DFT results

According to DFT (PBEsol), Al₂LaY(1 1 0) surface (space group P4/mmm) (20.6 Å film) has a surface energy of 1.09 J/m².